Computed values

Ga4Sb3P [P-43m] | HSE06 hybrid DFT | heat of formation -0.26 eV/atom
rhombohedral TaAlCa2O6 [R-3] | DFT-LDA (remark: doubtful: it includes the strain energy of another functional's geometry) | heat of formation -3.45 eV/atom
rhombohedral CdAs2PbO6 [R3] | SCAN+rVV10 | heat of formation -1.19 eV/atom
orthorhombic Al3Co2Mn [Cmmm] | MS1 (remark: not the ground state; doubtful: it includes the strain energy of another functional's geometry) | heat of formation -0.46 eV/atom
In2Al5P3Bi4 [R3m] | r2SCAN meta-GGA | heat of formation -0.15 eV/atom
monoclinic Ti3TaCN [Cm] | OFR2 (remark: doubtful: it includes the strain energy of another functional's geometry) | heat of formation -1.02 eV/atom
monoclinic LaAcCs2Se4 [P2/m] | r2SCAN+SOC | heat of formation -2.10 eV/atom
orthorhombic ScGe2TaO6 [Amm2] | MS1 | heat of formation -2.33 eV/atom
hexagonal AlAuTi [P-6m2] | GAM | heat of formation -0.22 eV/atom
orthorhombic ZnAg2O2 [Ibam] | DFT (PBEsol) | heat of formation -0.52 eV/atom
rhombohedral NiV3Ti2 [R-3m] | PET-OMat-S (machine-learned potential) | heat of formation -0.12 eV/atom
CIn4Cl6O [R3m] | HSE06+D3(BJ) | heat of formation -0.84 eV/atom